Computed values

formula & case & theory & remark & energy of the activated complex relative to the reactant in the gas phase [eV] \\
\hline
the reaction CH3CH(CH3)OH* → CH3CH(CH3)O* + H* on Ru(0001) precovered with 1.9 (Cp) per nm² & 1.59 nm² cell & rev-vdW-DF2 & this method missed its lab check on clean surfaces' barriers; any barrier to entering the layer is left out & -0.15 \\